First-principles data

compound, symmetry, case, method, remark, "segregation energy (on the site nearest the fault plane, negative if bound, from the side of the polar fault on which the guest's energy is lower) [eV]", "segregation energy (on the lowest site near the fault, negative if bound, from the side of the polar fault on which the guest's energy is lower) [eV]"
AlAs (aluminium arsenide), #216, "Se_As at the (111) intrinsic stacking fault, charge +1", r²SCAN, not checked against measurements, 0.023, 0.001